Calculated properties

When the (213) surface of LiPt2Al (I4/mmm) is calculated with r2SCAN meta-GGA, the surface energy σ is 1.63 J/m2.

When Cr5S8 (42-3) (C2/m) is calculated with r2SCAN meta-GGA, the surface energy σ is 0.66 J/m2.

We ran r2SCAN meta-GGA on Li4BeSe3 (101) (I4_1/a) and found that its surface energy σ is 0.26 J/m2.

When Be4SiN4 (412) (Pmma) is calculated with r2SCAN meta-GGA, the surface energy σ is 2.22 J/m2.